## CdZn5O6 in P3m1
DFT (PBE) results
lattice parameter a: 3.331 Å
c: 16.36 Å
volumetric mass density: 5.653 g cm⁻³
mean nearest-neighbor separation: 2.013 Å
shortest bond length from Zn to its first coordination sphere: 1.978 Å
longest Zn–neighbour distance in the first coordination sphere: 2.023 Å

## rhombohedral MgZn4O5 in R-3m, -0.5% equibiaxial strain in (0001)
DFT (r2SCAN) results
lattice parameter a: 2.999 Å
c: 37.01 Å
volumetric mass density: 6.321 g cm⁻³
mean nearest-neighbor separation: 2.120 Å
shortest bond length from Zn to its first coordination sphere: 2.131 Å
longest Zn–neighbour distance in the first coordination sphere: 2.141 Å